a single Mo adatom on Cu(100) with Sb in a quarter of its top layer
functional: transition-state theory on PBEsol
remark: not checked against measurements; the adatom is metastable, as it's lower once it enters or rearranges the surface; the added element's arrangement is assumed; the prefactor is assumed, and may be tenfold off; only a scale, as the barrier is under 3 kT
per-path rate constant for adatom exchange with a surface atom at 25 °C: 6e+12 s⁻¹
per-path rate constant for adatom exchange with a surface atom at 100 °C: 7.5e+12 s⁻¹
per-path rate constant for adatom exchange with a surface atom at 250 °C: 1.1e+13 s⁻¹
per-path rate constant for adatom exchange with a surface atom at 400 °C: 1.4e+13 s⁻¹